Simulation summary

We ran HSE06 + Boltzmann transport with a constant mean free path on La3 Pd5 Si1 (Imma, orthorhombic) (r2SCAN structure, axes a < c < b) (remark: the same calculation in r2SCAN missed its lab check) and found that its nH(295 K) from the magnitude of the mean Hall coefficient is 1.05 ×10²² cm⁻³ and its Hall-effect mobility at 295 K per nm of carrier mean free path is 1.93 cm² V⁻¹ s⁻¹.
We ran LAK + Boltzmann transport with a constant mean free path on Ge1 Rh2 (Pnma, orthorhombic) (r2SCAN structure, axes b < a < c) (remark: the same calculation in r2SCAN missed its lab check) and found that its nH(295 K) from the magnitude of the mean Hall coefficient is 4.32 ×10²² cm⁻³ and its Hall-effect mobility at 295 K per nm of carrier mean free path is 0.973 cm² V⁻¹ s⁻¹.
We ran PBEsol + Boltzmann transport with a constant mean free path on As1 Pd2 (Cmc21, orthorhombic) (r2SCAN structure, axes a < c < b) (remark: the same calculation in r2SCAN missed its lab check) and found that its nH(295 K) from the magnitude of the mean Hall coefficient is 3.20 ×10²² cm⁻³ and its Hall-effect mobility at 295 K per nm of carrier mean free path is 0.775 cm² V⁻¹ s⁻¹.
When Sb2 Ti1 (I4/mcm, tetragonal) (r2SCAN structure) is calculated with HSE06 + Boltzmann transport with a constant mean free path (remark: the same calculation in r2SCAN missed its lab check), the nH(295 K) from the magnitude of the mean Hall coefficient is 0.138 ×10²² cm⁻³ and the Hall-effect mobility at 295 K per nm of carrier mean free path is 6.41 cm² V⁻¹ s⁻¹.
We ran r2SCAN + Boltzmann transport with a constant mean free path on La1 Te2 (Pma2, orthorhombic) (r2SCAN structure, axes b < a < c) (remark: this method missed its lab check; without dispersion, so weakly bound layers or chains may lie too far apart; its Fermi surface is small, so slight doping could change this greatly; so anisotropic that a polycrystal's value can lie far from the mean) and found that its nH(295 K) from the magnitude of the mean Hall coefficient is 0.0141 ×10²² cm⁻³ and its Hall-effect mobility at 295 K per nm of carrier mean free path is 8.44 cm² V⁻¹ s⁻¹.
When Ga12 Pt1 Y4 (Im-3m, cubic) (r2SCAN structure) is calculated with r2SCAN with spin–orbit coupling + Boltzmann transport with a constant mean free path (remark: the same calculation in r2SCAN missed its lab check), the nH(295 K) from the magnitude of the mean Hall coefficient is 2.24 ×10²² cm⁻³ and the Hall-effect mobility at 295 K per nm of carrier mean free path is 1.00 cm² V⁻¹ s⁻¹.
When Ga1 Lu1 Ni1 (Pnma, orthorhombic) (r2SCAN structure, axes b < a < c) is calculated with r2SCAN + Boltzmann transport with a constant mean free path (remark: this method missed its lab check; so anisotropic that a polycrystal's value can lie far from the mean), the nH(295 K) from the magnitude of the mean Hall coefficient is 3.19 ×10²² cm⁻³ and the Hall-effect mobility at 295 K per nm of carrier mean free path is 1.35 cm² V⁻¹ s⁻¹.
We ran LAK + Boltzmann transport with a constant mean free path on Ag1 Mo6 Se8 (R-3, rhombohedral) (r2SCAN structure) (remark: the same calculation in r2SCAN missed its lab check) and found that its nH(295 K) from the magnitude of the mean Hall coefficient is 2.66 ×10²² cm⁻³ and its Hall-effect mobility at 295 K per nm of carrier mean free path is 0.587 cm² V⁻¹ s⁻¹.
When antiperovskite La3AlN (Pm-3m, cubic) (r2SCAN structure) is calculated with r2SCAN + Boltzmann transport with a constant mean free path (remark: this method missed its lab check; without dispersion, so weakly bound layers or chains may lie too far apart; the bands' parts of the mean Hall coefficient nearly cancel, so unequal scattering could change even its sign), the nH(295 K) from the magnitude of the mean Hall coefficient is 4.03 ×10²² cm⁻³ and the Hall-effect mobility at 295 K per nm of carrier mean free path is 0.686 cm² V⁻¹ s⁻¹.
We ran LAK + Boltzmann transport with a constant mean free path on Mo1 Ni1 P1 (P-62m, hexagonal) (r2SCAN structure) (remark: the same calculation in r2SCAN missed its lab check) and found that its nH(295 K) from the magnitude of the mean Hall coefficient is 1.03 ×10²² cm⁻³ and its Hall-effect mobility at 295 K per nm of carrier mean free path is 3.62 cm² V⁻¹ s⁻¹.
When monoclinic CoSb2 (P21/c) (r2SCAN structure, axes b < a < c) is calculated with LAK + Boltzmann transport with a constant mean free path (remark: the same calculation in r2SCAN missed its lab check; its Fermi surface is small, so slight doping could change this greatly), the nH(295 K) from the magnitude of the mean Hall coefficient is 0.0810 ×10²² cm⁻³ and the Hall-effect mobility at 295 K per nm of carrier mean free path is 4.81 cm² V⁻¹ s⁻¹.
We ran PBEsol + Boltzmann transport with a constant mean free path on Y3Ge5 (Fdd2) (r2SCAN structure, axes a < c < b) (remark: the same calculation in r2SCAN missed its lab check; so anisotropic that a polycrystal's value can lie far from the mean) and found that its nH(295 K) from the magnitude of the mean Hall coefficient is 1.26 ×10²² cm⁻³ and its Hall-effect mobility at 295 K per nm of carrier mean free path is 1.76 cm² V⁻¹ s⁻¹.